{"compound": "a Si dangling bond (backed by two Ge and one O) near the interface of HfO2/SiO2 on Si0.75Ge0.25(001) strained to Si", "system": "0.4 Å into the Si0.75Ge0.25 from interface 4, the lower (001) face of Si0.75Ge0.25 against SiO2, total charge 0, reaction: Si• + HCl → Si-Cl + H", "method": "RPBE", "remark": "one path at one site in one model; the released atom ends up bonded, not free; not checked against measurements", "ETS − EIS [eV]": 0.69}
{"compound": "a Ga dangling bond (backed by two As and one O) near the interface of Al2O3 on cation-terminated In0.5Ga0.5As(001)", "system": "0.5 Å into the In0.5Ga0.5As from interface 2, the lower cation-terminated (001) face of In0.5Ga0.5As against Al2O3, total charge 0, reaction: Ga-H + HF → Ga-F + H2", "method": "hybrid DFT (HSE06)", "remark": "one path at one site in one model; not checked against measurements", "ETS − EIS [eV]": 0.17, "reverse reaction barrier [eV]": 0.80, "reaction energy, ΔE [eV]": -0.62}
{"compound": "a Si dangling bond (backed by two Si and one O) near the interface of SiO2 on Si0.75Ge0.25(001) strained to Si", "system": "0.7 Å into the Si0.75Ge0.25 from interface 2, total charge 0, reaction: Si• + H2 → Si-H + H", "method": "DFT (r2SCAN)", "remark": "one path at one site in one model; the released atom ends up bonded, not free; the same calculation in HSE06 missed its lab check", "ETS − EIS [eV]": 0.42, "reverse reaction barrier [eV]": 0.47, "reaction energy, ΔE [eV]": -0.05}
{"compound": "Si dangling bond backed by two C and one N near the nitrided SiO2/4H-SiC(11-20) interface", "system": "0.6 Å into the 4H-SiC from interface 2, total charge +1, reaction: Si-H + H in a bond of the channel → bare Si + H2", "method": "HISS", "remark": "one path at one site in one model; the bonds that change differ from those named; the same calculation in HSE06 missed its lab check", "ETS − EIS [eV]": 1.06, "reverse reaction barrier [eV]": 1.12, "reaction energy, ΔE [eV]": -0.07}
{"compound": "host O atom near the interface of a-HfO₂ on a-InGa₃Zn₂O₈", "system": "1.7 Å into the amorphous InGa3Zn2O8 from interface 2, total charge +1, reaction: O-H → H on another O, sought towards the channel's middle", "method": "HISS", "remark": "one path at one site in one model; not checked against measurements", "ETS − EIS [eV]": 0.50, "reverse reaction barrier [eV]": 1.15, "reaction energy, ΔE [eV]": -0.65}
{"compound": "O vacancy near the interface of Hf₀.₅Zr₀.₅O₂/SiO₂ on Si(001)", "system": "0.9 Å into the amorphous SiO2 from interface 2, the first interface of SiO2 with Hf0.5Zr0.5O2, total charge +1, reaction: H in the O vacancy → the vacancy + H on a nearby anion", "method": "HISS", "remark": "one path at one site in one model; not checked against measurements", "ETS − EIS [eV]": 3.12, "reverse reaction barrier [eV]": 0.81, "reaction energy, ΔE [eV]": 2.31}
{"compound": "regular In–O bond near the interface between amorphous InGaZn₄O₇ and amorphous HfO₂ on top of it", "system": "0.7 Å into the amorphous InGaZn4O7 from interface 2, total charge 0, reaction: In-O + H2 → In-H + H-O", "method": "hybrid DFT (HSE06)", "remark": "one path at one site in one model; not checked against measurements", "ETS − EIS [eV]": 1.44, "reverse reaction barrier [eV]": 1.44, "reaction energy, ΔE [eV]": 0.01}
{"compound": "Si(001)/SiO₂ interface, model 3", "system": "Si dangling bond (backed by three Si, a model of the Pb1 centre) near the interface, 1.0 Å into the Si from interface 1, total charge 0, reaction: Si• + H2 → Si-H + H", "method": "RPBE", "remark": "one path at one site in one model; the same calculation in HSE06 missed its lab check", "ETS − EIS [eV]": 1.33, "reverse reaction barrier [eV]": 0.17, "reaction energy, ΔE [eV]": 1.15}
{"compound": "vacant O site near the interface of orthorhombic-phase Hf₀.₅Zr₀.₅O₂(100) on amorphous SiO₂", "system": "5.0 Å into the amorphous SiO2 from interface 1, total charge 0, reaction: Si-Si + H2O → Si-OH + H-Si", "method": "r2SCAN+rVV10", "remark": "one path at one site in one model; may include a change elsewhere in the stack; the start differs between HSE06 and r2SCAN; not checked against measurements", "ETS − EIS [eV]": 1.22}
{"compound": "Si2=N• dangling bond near the Si₃N₄/Si(001) interface", "system": "1.6 Å into the amorphous Si3N4 from interface 1, total charge 0, reaction: N• + H2 → N-H + H", "method": "RPBE", "remark": "one path at one site in one model; the bonds that change differ from those named; not checked against measurements", "ETS − EIS [eV]": 1.19, "reverse reaction barrier [eV]": 0.58, "reaction energy, ΔE [eV]": 0.61}
{"compound": "near-interfacial V_O in model 2 of an amorphous SiO₂/InGaZnO₄ bilayer, both layers amorphous", "system": "6.4 Å into the amorphous InGaZnO4 from interface 2, total charge +1, reaction: H in the O vacancy → the vacancy + H on a nearby anion", "method": "DFT (r2SCAN)", "remark": "one path at one site in one model; not checked against measurements", "ETS − EIS [eV]": 1.83, "reverse reaction barrier [eV]": 1.31, "reaction energy, ΔE [eV]": 0.52}
{"compound": "silicon dangling bond back-bonded to three carbon atoms near the interface of Al₂O₃ with the (0001) face of 4H-SiC", "system": "0.9 Å into the 4H-SiC from interface 1, the Si face, (0001), of 4H-SiC against Al2O3, total charge 0, reaction: Si• + H2 → Si-H + H", "method": "hybrid DFT (HSE06)", "remark": "one path at one site in one model; a doubtful saddle; no saddle lies above both ends; this method missed its lab check", "ETS − EIS [eV]": 0.26}
{"compound": "Ge dangling bond back-bonded to three Ge atoms near the nitrided GeO₂/Ge(001) interface", "system": "0.9 Å into the Ge from interface 1, total charge 0, reaction: Ge• + H2 → Ge-H + H", "method": "hybrid DFT (HSE06)", "remark": "one path at one site in one model; the released atom ends up bonded, not free; not checked against measurements", "ETS − EIS [eV]": 0.96}
{"compound": "O vacancy near the interface of HfO₂/SiO₂ on Si(001)", "system": "1.1 Å into the amorphous SiO2 from interface 1, the upper (001) face of Si against SiO2, total charge 0, reaction: Si-Si + HF → Si-F + H-Si", "method": "r2SCAN+rVV10", "remark": "one path at one site in one model; may include a change elsewhere in the stack; not checked against measurements", "ETS − EIS [eV]": 0.89, "reverse reaction barrier [eV]": 3.37, "reaction energy, ΔE [eV]": -2.49}
{"compound": "V_O near the m-HfO₂(001)/a-SiO₂ interface", "system": "6.0 Å into the amorphous SiO2 from interface 1, total charge 0, reaction: Si-Si + H2O → Si-OH + H-Si", "method": "hybrid DFT (HSE06)", "remark": "one path at one site in one model; may include a change elsewhere in the stack; not checked against measurements", "ETS − EIS [eV]": 1.89, "reverse reaction barrier [eV]": 2.42, "reaction energy, ΔE [eV]": -0.53}
{"compound": "•N=Si2 center near the Si₃N₄ interface with polar Al₀.₂₅Ga₀.₇₅N surfaces", "system": "5.5 Å into the amorphous Si3N4 from interface 1, the metal face, (0001), of Al0.25Ga0.75N against Si3N4, total charge 0, reaction: N• + H2 → N-H + H", "method": "hybrid DFT (HSE06)", "remark": "one path at one site in one model; an end point may not be fully relaxed; more than one step, with one saddle converged; not checked against measurements", "ETS − EIS [eV]": 0.07}
{"compound": "Si₄O₅N₂ on Si(001)", "system": "Si dangling bond (backed by three Si, a model of the Pb1 centre) near the interface, 1.0 Å into the Si from interface 2, total charge 0, reaction: Si-H + HF → Si-F + H2", "method": "hybrid DFT (HSE06)", "remark": "one path at one site in one model; not checked against measurements", "ETS − EIS [eV]": 1.41, "reverse reaction barrier [eV]": 1.82, "reaction energy, ΔE [eV]": -0.41}
{"compound": "oxygen vacancy (V_O) close to the interface between amorphous ZrO₂ and amorphous Al₂O₃", "system": "0.1 Å into the amorphous Al2O3 from interface 1, total charge 0, reaction: the O vacancy + H2 → 2 H on its cations", "method": "r2SCAN+rVV10", "remark": "one path at one site in one model; the start was held apart, and is no minimum; the H2 is bound to the site; a doubtful saddle; no saddle lies above both ends; not checked against measurements", "ETS − EIS [eV]": 0.00}
{"compound": "an N dangling bond (backed by three Al) near the interface of Al2O3 on Al0.25Ga0.75N(0001)", "system": "1.1 Å into the Al0.25Ga0.75N from interface 2, the N face, (000-1), of Al0.25Ga0.75N against Al2O3, total charge 0, reaction: N• + H2 → N-H + H", "method": "hybrid DFT (HSE06)", "remark": "one path at one site in one model; the start was held apart, and is no minimum; the H2 is bound to the site; the released atom ends up bonded, not free; a doubtful saddle; no saddle lies above both ends; not checked against measurements", "ETS − EIS [eV]": 0.00}
{"compound": "an O vacancy near the interface of amorphous Al2O3 on bixbyite In2O3(001)", "system": "0.0 Å into the amorphous Al2O3 from interface 2, total charge 0, reaction: the O vacancy + H2 → 2 H on its cations", "method": "HISS", "remark": "one path at one site in one model; not checked against measurements", "ETS − EIS [eV]": 0.41, "reverse reaction barrier [eV]": 0.83, "reaction energy, ΔE [eV]": -0.42}
{"compound": "a regular O atom near the interface of amorphous HfO2 on amorphous InGaZnO4", "system": "6.5 Å into the amorphous InGaZnO4 from interface 2, total charge +1, reaction: O-H → H on another O, sought towards the channel's middle", "method": "hybrid DFT (HSE06)", "remark": "one path at one site in one model; not checked against measurements", "ETS − EIS [eV]": 0.38, "reverse reaction barrier [eV]": 0.79, "reaction energy, ΔE [eV]": -0.41}
{"compound": "an As dangling bond (backed by two Ga and one As) near the interface of Al2O3 on As-terminated GaAs(001)", "system": "1.6 Å into the GaAs from interface 2, the lower As-terminated (001) face of GaAs against Al2O3, total charge 0, reaction: As-H → bare As + H in a nearby bond", "method": "DFT (r2SCAN)", "remark": "one path at one site in one model; a route with other bond changes is lower; the bonds that change differ from those named; not checked against measurements", "ETS − EIS [eV]": 1.19, "reverse reaction barrier [eV]": 1.61}
{"compound": "host O atom near the interface of a-HfO₂ on a-In₂O₃", "system": "3.0 Å into the amorphous HfO2 from interface 2, total charge +1, reaction: O-H → H on another O, sought towards the channel's middle", "method": "hybrid DFT (HSE06)", "remark": "one path at one site in one model; not checked against measurements", "ETS − EIS [eV]": 0.49, "reverse reaction barrier [eV]": 0.35, "reaction energy, ΔE [eV]": 0.14}
{"compound": "near-interface O vacancy in a-Al₂O₃/β-Ga₂O₃(2̄01)", "system": "1.1 Å into the β-Ga2O3 from interface 1, total charge 0, reaction: the O vacancy + H2 → 2 H on its cations", "method": "RPBE", "remark": "one path at one site in one model; not checked against measurements", "ETS − EIS [eV]": 0.27, "reverse reaction barrier [eV]": 0.98, "reaction energy, ΔE [eV]": -0.71}